Calculated properties

Q: What does LAK with a full core hole on r²SCAN geometries give for an O atom (neighbours Ga at 1.84 Å (which has 4 O), In at 2.19 Å (5 O), In at 2.44 Å (5 O), In at 2.44 Å (6 O); 2.33 Å from the defect) at an O vacancy (charge 0; the missing O was bonded to 2 In and 2 Ga; nearest metals Ga at 1.6 Å, In at 2.1 Å, Ga at 2.2 Å, In at 2.4 Å and Ga at 3.4 Å) in amorphous In-Ga oxide (In:Ga = 2:1) (1 eV broadening, energy scale calibrated to ZnO's measured peak) (remark: such values missed their lab check; a learned potential made the glass; the structure isn't a minimum in HSE06)?
A: The onset energy of the oxygen K-edge NEXAFS spectrum at the 0.25 Mb level is 531.08 eV, the absorption-weighted mean photon energy ⟨E⟩ at the O K edge from 528 to 548 eV is 538.29 eV, the position of the 1st of 3 absorption peaks at the O K edge is 532.4 eV, the position of the 2nd of 3 oxygen K-edge absorption peaks is 537.6 eV and the O K-edge photoabsorption peak location (no. 3 of 3) is 545.3 eV.

Task: estimate the r²SCAN with a full core hole result for an O atom (neighbours Ga at 1.83 Å (which has 5 O), Ga at 1.89 Å (5 O), In at 2.13 Å (5 O)) in a-InGaZnO₄ (cooling rate 270 K/ps) (quenched sample #5, defects: none, rearranged to lower energy, broadening: 1 eV, energy calibration: measured ZnO peak) (remark: such values missed their lab check; a learned potential made the glass).
Answer: onset energy of the oxygen K-edge NEXAFS spectrum at the 0.25 Mb level 532.34 eV, absorption-weighted mean photon energy ⟨E⟩ at the O K edge from 528 to 548 eV 539.21 eV, position of the 1st of 2 absorption peaks at the O K edge 534.6 eV and position of the 2nd of 2 oxygen K-edge absorption peaks 539.2 eV